C54 TiGe2 in Fddd, (001) surface, 8.7 Å film
functional: PBEsol
mean distance to the nearest neighbour: 2.613 Å
distance between the film's outermost nuclei: 6.778 Å
shortest distance between two atoms: 2.561 Å

antifluorite Li2S in Fm-3m, (110) surface, 4.0 Å film
functional: r2SCAN
remark: doubtful
mean distance to the nearest neighbour: 2.362 Å
shortest distance between two atoms: 2.362 Å

zinc-blende InP in F-43m, (110) surface, 6.3 Å film
functional: PBE
mean distance to the nearest neighbour: 2.559 Å
distance between the film's outermost nuclei: 4.659 Å
shortest distance between two atoms: 2.540 Å

CdHfCl6 in R3, sheet, 2 layers
functional: PBE+D3(BJ)
mean distance to the nearest neighbour: 2.490 Å
height between the outermost atoms: 8.829 Å
mean spacing of the layers: 5.933 Å

KCaCO3F in P-6m2, No. 187, (11-20)-oriented surface, film thickness 12.9 Å
functional: PBE
mean distance to the nearest neighbour: 1.779 Å
distance between the film's outermost nuclei: 12.37 Å
shortest distance between two atoms: 1.267 Å

ordered GaAs0.4Sb0.6 in R3m, No. 160, (11-20)-oriented surface, film thickness 6.4 Å
functional: PBE
mean distance to the nearest neighbour: 2.582 Å
distance between the film's outermost nuclei: 4.976 Å
shortest distance between two atoms: 2.462 Å

fluorite-type CoSi2, (110)-oriented surface, film thickness 3.8 Å
functional: PBEsol
mean distance to the nearest neighbour: 2.267 Å
distance between the film's outermost nuclei: 2.022 Å
shortest distance between two atoms: 2.267 Å

rhombohedral Sb, (0001)-oriented surface, film thickness 18.4 Å
functional: PBEsol
mean distance to the nearest neighbour: 2.926 Å
distance between the film's outermost nuclei: 16.32 Å
shortest distance between two atoms: 2.924 Å

orthorhombic PdS2 in Pbca, No. 61, ultrathin sheet, 4L
functional: rVV10
mean distance to the nearest neighbour: 2.203 Å
height between the outermost atoms: 12.66 Å
mean spacing of the layers: 3.785 Å

NiCuAl2 in Imm2, No. 44, (100)-oriented surface, film thickness 8.2 Å
functional: PBEsol
mean distance to the nearest neighbour: 2.417 Å
distance between the film's outermost nuclei: 6.923 Å
shortest distance between two atoms: 2.366 Å

InAl2Sb3 in P3m1, No. 156, (11-20)-oriented surface, film thickness 6.7 Å
functional: r2SCAN
mean distance to the nearest neighbour: 2.693 Å
distance between the film's outermost nuclei: 5.241 Å
shortest distance between two atoms: 2.651 Å

ScZnAlO4 in R3m, (11-20) surface, 4.8 Å film
functional: LDA
mean distance to the nearest neighbour: 1.854 Å
distance between the film's outermost nuclei: 3.352 Å
shortest distance between two atoms: 1.765 Å

molybdomenite (PbSeO3), (001)-oriented surface, film thickness 19.2 Å
functional: PBE
remark: doubtful: the cells may differ in a second way, such as a distortion that only some of them made, so their differences needn't come from the stated change
mean distance to the nearest neighbour: 1.871 Å
distance between the film's outermost nuclei: 17.71 Å
shortest distance between two atoms: 1.696 Å

α-Gd, (0001)-oriented surface, film thickness 8.7 Å
functional: PBE
mean distance to the nearest neighbour: 3.525 Å
distance between the film's outermost nuclei: 5.658 Å
shortest distance between two atoms: 3.525 Å

Ga2CS in R3m, No. 160, (11-20)-oriented surface, film thickness 7.0 Å
functional: PBE
mean distance to the nearest neighbour: 2.075 Å
distance between the film's outermost nuclei: 5.721 Å
shortest distance between two atoms: 1.939 Å

HfZrSe2Te2 in C2/m, sheet, 1 layer
functional: PBE+D3(BJ)
mean distance to the nearest neighbour: 2.747 Å
height between the outermost atoms: 3.772 Å
lattice constant a: 3.759 Å
lattice constant b: 6.627 Å

ordered Sc0.5Al0.5N in P3m1, No. 156, (11-20)-oriented surface, film thickness 8.3 Å
functional: PBEsol
mean distance to the nearest neighbour: 1.901 Å
distance between the film's outermost nuclei: 6.894 Å
shortest distance between two atoms: 1.811 Å

SnGeS2Se2 in P2/m, No. 10, ultrathin sheet, 1L
functional: PBE+D3(BJ)
mean distance to the nearest neighbour: 2.524 Å
height between the outermost atoms: 3.213 Å
lattice constant a: 3.623 Å
lattice constant b: 6.274 Å

CaLaCu4Ge4 in C2/m, (010) surface, 8.4 Å film
functional: PBE
mean distance to the nearest neighbour: 2.567 Å
distance between the film's outermost nuclei: 6.826 Å
shortest distance between two atoms: 2.409 Å

D0a TaNi3, (100)-oriented surface, film thickness 4.3 Å
functional: PBE
mean distance to the nearest neighbour: 2.452 Å
distance between the film's outermost nuclei: 2.211 Å
shortest distance between two atoms: 2.450 Å

InAs, (110)-oriented film, around 13 angstroms thick, outermost arsenic swapped out for phosphorus
functional: PBEsol
mean distance to the nearest neighbour: 2.583 Å
height between the outermost atoms: 11.04 Å
distance from a replaced site to the nearest atom of the rest of the film: 2.541 Å

Pd2HgCoO4 in C2/m, No. 12, (100)-oriented surface, film thickness 5.9 Å
functional: LDA
mean distance to the nearest neighbour: 1.892 Å
distance between the film's outermost nuclei: 5.591 Å
shortest distance between two atoms: 1.820 Å

NiFe in R-3m, (10-10) surface, 5.7 Å film
functional: PBEsol
mean distance to the nearest neighbour: 2.412 Å
distance between the film's outermost nuclei: 4.832 Å
shortest distance between two atoms: 2.392 Å

1T-PdTe2, (10-10)-oriented surface, film thickness 14.1 Å
functional: PBE
mean distance to the nearest neighbour: 2.690 Å
distance between the film's outermost nuclei: 12.93 Å
shortest distance between two atoms: 2.683 Å

CoPtGeSi in P2_1, No. 4, (001)-oriented surface, film thickness 5.5 Å
functional: PBEsol
mean distance to the nearest neighbour: 2.368 Å
distance between the film's outermost nuclei: 3.486 Å
shortest distance between two atoms: 2.363 Å

zinc-blende TlBi, (110)-oriented surface, film thickness 19.4 Å
functional: r2SCAN
remark: doubtful: the cells may differ in a second way, such as a distortion that only some of them made, so their differences needn't come from the stated change
mean distance to the nearest neighbour: 2.970 Å

ordered PtGe0.5Si0.5 in Pmn2_1, No. 31, (100)-oriented surface, film thickness 5.4 Å
functional: PBEsol
mean distance to the nearest neighbour: 2.411 Å
distance between the film's outermost nuclei: 3.790 Å
shortest distance between two atoms: 2.369 Å

PtPdMg2 in C2/m, (010) surface, 4.5 Å film
functional: PBE
mean distance to the nearest neighbour: 2.680 Å
distance between the film's outermost nuclei: 3.270 Å
shortest distance between two atoms: 2.638 Å

ordered Ta0.5Nb0.5C in P-6m2, No. 187, (11-20)-oriented surface, film thickness 3.7 Å
functional: LDA
mean distance to the nearest neighbour: 2.042 Å
distance between the film's outermost nuclei: 2.872 Å
shortest distance between two atoms: 1.986 Å

CuSn4 in Ccce, No. 68, (110)-oriented surface, film thickness 5.6 Å
functional: PBE
mean distance to the nearest neighbour: 2.717 Å
distance between the film's outermost nuclei: 4.574 Å
shortest distance between two atoms: 2.696 Å

HgS, (110)-oriented film, around 10 angstroms thick, outermost sulfur swapped out for selenium
functional: PBEsol
mean distance to the nearest neighbour: 2.526 Å
height between the outermost atoms: 9.009 Å
distance from a replaced site to the nearest atom of the rest of the film: 2.584 Å

hexagonal Rb3Sb in P63/mmc, (0001) surface, 22.3 Å film
functional: PBEsol
mean distance to the nearest neighbour: 3.667 Å
distance between the film's outermost nuclei: 20.37 Å
shortest distance between two atoms: 3.629 Å